Task: estimate the EAM (force field) result for Fe2Pt3Al in Cmmm (remark: without LO-TO splitting).
Answer: highest zone-center phonon frequency 288 cm⁻¹

Q: What does hybrid DFT (HSE06) give for As substituting for P in MgCrP2O7 in C2 (12.5% As)?
A: The lattice constant a is 6.680 Å, the lattice constant b is 8.369 Å, the lattice constant c is 4.585 Å, the mean distance from the doped site to its 4 nearest neighbours is 1.680 Å and the change in volume per atom is 1.377 %.

Task: estimate the DFT (PBEsol) result for SrPt2In3 in Cmcm.
Answer: elastic Debye temperature 212.1 K

Q: What does optB88-vdW give for a neutral zirconium vacancy defect (next to 4 Ag and 8 Zr) in HfZr4Ag in P4/mmm (24-atom cell)?
A: The density of states within about 0.4 eV of the Fermi level is 1.175 states/eV per atom.

Q: What does DFT (PBEsol) give for a neutral Au-on-Cu antisite (next to 4 Au and 8 Cu) in AuCu3 in Pmmm (32-atom cell, Au-rich)?
A: The formation energy is 0.1 eV.

Q: What does optB88-vdW give for the (11-20) surface of CsYCdBr6 in P312 (7.2 Å film) (remark: doubtful: it includes the strain energy of another functional's geometry)?
A: The surface energy is 0.2 J/m².

Q: What does TM give for the (001) surface of Fe3Pt2 in I4/mmm (9.2 Å film) (remark: doubtful: it includes the strain energy of another functional's geometry)?
A: The surface energy is 3.0 J/m².

Task: estimate the DFT (r2SCAN) result for the (110) surface of Nb3W2Mo in P4mm (9.0 Å film).
Answer: density of states within about 0.2 eV of the Fermi level 0.828 states/eV per atom

Task: estimate the BEEF-vdW result for KScRu2O6 in Imm2.
Answer: calculated band gap 0.0 eV

Q: What does hybrid DFT (HSE06) give for a neutral palladium vacancy defect (site 2 of 4) in Cr2Pd9Sb in P4/mmm (24-atom cell)?
A: The density of states within about 0.4 eV of the Fermi level is 0.463 states/eV per atom, the spin polarisation near the Fermi level is 23.58 %, the net spin moment of the cell is 14.29 μB and the largest spin moment on one atom is 3.676 μB.

Q: What does DFT (r2SCAN) give for tetragonal Heusler FeRh2Sn?
A: The lattice constant a is 4.134 Å, the lattice constant c is 6.993 Å, the density is 10.57 g/cm³, the mean distance to the nearest neighbour is 2.707 Å and the shortest distance between two atoms is 2.707 Å.
In experiments on FeRh2Sn (I4/mmm), a = 4.15, c = 6.912 Å (tetragonally distorted Heusler, 293 K).

Task: estimate the hybrid DFT (HSE06) result for Er substituting for Sc in thortveitite-type Sc2Ge2O7 in C2/m (1 in 6).
Answer: calculated gap between filled and empty levels 6.058 eV, net spin moment of the cell 3 μB and largest spin moment on one atom 2.958 μB

Q: What does PET-MAD-S 1.6 (machine-learned potential) give for Ca3MoO6 in R-3?
A: The elastic constant C44 is 43.72 GPa, the Poisson's ratio (Hill average) is 0.312, the longitudinal speed of sound in a polycrystal is 6.894 km/s, the transverse speed of sound in a polycrystal is 3.600 km/s and the elastic Debye temperature is 500.2 K.

Task: estimate the vdW-DF result for a (001) film of NbIr (about 10 Å thick).
Answer: work function 3.7 eV

Task: estimate the vdW-DF-C09 result for the (10-10) surface of Y2RhGa3 in P6_3/mmc (14.2 Å film).
Answer: density of states within about 0.2 eV of the Fermi level 0.505 states/eV per atom

Q: What does hybrid DFT (HSE06) give for a gold dopant on a zinc site (10-fold site) in ZrCu2Zn10 in P-1 (1 in 20)?
A: The density of states within about 0.4 eV of the Fermi level is 0.262 states/eV per atom.